Calculations on Ba₂NaKBr₆ [R3] ((0001)-plane biaxial strain: +1.5%, cell clamped out of plane) with r2SCAN yield an E(ε) − E(0) of 2.018 meV/atom and a mean in-plane stress (negative in compression) of 0.528 GPa.
Calculations on Sr3CaO4 [Pm-3m] (-0.5% uniaxial strain along [001]) with PBEsol yield an E(ε) − E(0) of 0.256 meV/atom and a uniaxial normal stress (compression negative) of -0.895 GPa.
Calculations on SnInAg₂Sb₂ [R3m] (-1.5% [0001] uniaxial strain) with PET-OMat-S (machine-learned potential) yield an E(ε) − E(0) of 0.482 meV/atom and a uniaxial normal stress (compression negative) of -0.353 GPa.
With PET-OMat-S (machine-learned potential), we obtain for ZnO (+1% [11-20] uniaxial strain) an E(ε) − E(0) of 0.483 meV/atom and a uniaxial normal stress (compression negative) of 1.202 GPa.
Calculations on coesite (SiO₂) [C2/c] (+0.5% (010) biaxial strain) with r2SCAN yield an E(ε) − E(0) of 0.445 meV/atom and a mean in-plane stress (negative in compression) of 1.246 GPa.
With r²SCAN+D3(BJ)-ATM, we obtain for YP₅ [P2₁/m] (uniaxial [010] strain of +1.6%, laterally clamped) an E(ε) − E(0) of 2.858 meV/atom and a uniaxial normal stress (compression negative) of 2.817 GPa.
With r²SCAN+SOC, we obtain for SnHgAg₂S₃Se [Cm] (+1% [010] uniaxial strain) an E(ε) − E(0) of 0.336 meV/atom and a uniaxial normal stress (compression negative) of 0.420 GPa.
Calculations on In2Al5As6Sb [R3m] (-0.75% biaxial strain in the (0001) plane) with r2SCAN yield an E(ε) − E(0) of 1.304 meV/atom and a mean in-plane stress (negative in compression) of -1.114 GPa.
With PET-OMat-S (machine-learned potential), we obtain for Zn₄SnSe₅ [Imm2] (-0.5% (001) biaxial strain) an E(ε) − E(0) of 0.219 meV/atom and a mean in-plane stress (negative in compression) of -0.268 GPa.
Calculations on Zr3S2Se4 [R3] (+2% uniaxial strain along [0001]) with r²SCAN+D3(BJ) yield an E(ε) − E(0) of 0.999 meV/atom and a uniaxial normal stress (compression negative) of 0.616 GPa.
With PET-OMAD-S (machine-learned potential), we obtain for PtIr₂Ti₃ [P4/mmm] (-2.4% (001) biaxial strain) an E(ε) − E(0) of 17.10 meV/atom and a mean in-plane stress (negative in compression) of -7.584 GPa.
With HSE06, we obtain for Mo₈W₂NbTa [P-1] (+2.4% (100) biaxial strain) (remark: doubtful) an E(ε) − E(0) of 24.63 meV/atom.
Calculations on Y₂CN₂O₂ [P6₃/mmc] (+0.75% [0001] uniaxial strain) with PET-OMat-S (machine-learned potential) yield an E(ε) − E(0) of 0.432 meV/atom and a uniaxial normal stress (compression negative) of 1.332 GPa.
Calculations on GaIn₄P₂Sb₃ [R3m] (+2% (0001) biaxial strain) with r2SCAN yield an E(ε) − E(0) of 7.895 meV/atom and a mean in-plane stress (negative in compression) of 2.033 GPa.
Calculations on graphite (C) [P6₃/mmc] (+2% [1-100] uniaxial strain) with GFN1-xTB (tight binding) yield an E(ε) − E(0) of 11.12 meV/atom and a uniaxial normal stress (compression negative) of 20.67 GPa.
Calculations on Ga₄As₂BiP [I-4] ((110)-plane biaxial strain: +1.6%, cell clamped out of plane) with PET-OMat-S (machine-learned potential) yield an E(ε) − E(0) of 5.280 meV/atom and a mean in-plane stress (negative in compression) of 1.999 GPa.